Computed values

CuSnSrZn2 [No. 44] | HSE06 hybrid DFT | electronic DOS in a window of about ±0.2 eV centered on the Fermi energy 0.395 states/eV per atom